DFT results

When HfK2NbO6 [Fm-3m, no. 225] is calculated with PBEsol, the formation energy is -2.58 eV per atom.
We ran WC on Cs2K2BeBi2 [R3m] and found that its formation energy is -0.28 eV per atom.
We ran PET-OMat-S (machine-learned potential) on Ag2CuSn [Imm2, no. 44] and found that its formation energy is 0.05 eV per atom.
We ran SCAN on Sr2CuGa3 [Pmm2] (remark: doubtful: it includes the strain energy of another functional's geometry) and found that its formation energy is -0.45 eV per atom.
We ran PBEsol on Co3GeNiSi3 [R3, no. 146] and found that its formation energy is -0.57 eV per atom.
When C3Hf2Ta [I4/mmm, no. 139] is calculated with r2SCAN, the formation energy is -1.03 eV per atom.
When ordered Hg0.25Zn0.75S0.5Se0.5 [Cmm2, no. 35] is calculated with LDA, the formation energy is -0.61 eV per atom.
We ran HSE06 on Ra2ZnSO6 [Fm-3m] and found that its formation energy is -1.60 eV per atom.